{"formula": "Al₃P₂As", "sg": "P3m1, #156", "case": "uniaxial strain ∥ [1-100]: +0.75%", "xc": "r2SCAN meta-GGA", "remark": "without LO-TO splitting", "highest optical phonon frequency at Γ [cm^-1]": 443}